* rhombohedral Ca2Pt6ZnB (R-3m, rhombohedral): r2SCAN meta-GGA optical absorption per unit volume of a small spherical particle in water between 400 and 700 nm 15 μm²/μm³, optical absorption per unit volume of a small spherical particle in water between 700 and 1350 nm 4.6 μm²/μm³
* GdYBr6 (C2), 155Gd Mössbauer spectrum: r2SCAN+rVV10 gadolinium isomer shift δIS (rel. to source in SmPd3 matrix) 0.52 mm/s, eQV_zz(Gd) 0.89 mm/s, electric field gradient Vzz at Gd 2.02 ×10²¹ V/m², EFG asymmetry (Gd) 0.28
* tetragonal Pd4Cu3Zn (I4/mmm, tetragonal): r2SCAN meta-GGA electric field gradient Vzz at Pd 1.03 ×10²¹ V/m², EFG asymmetry (Pd) 0.94, size of the Pd NMR quadrupolar coupling CQ 16.4 MHz, highest zero-field quadrupole resonance frequency of the Pd nuclei 4.37 MHz, electric field gradient Vzz at Zn 0.00 ×10²¹ V/m²
* monoclinic CuMg2V2O8 (P21/c, monoclinic): r2SCAN meta-GGA Nv at 300 K 1.5e+21 per cm³, energy separation to the next valence band of the same spin 0.00 eV, separation of the valence-band edges of the two spin channels 0.10 eV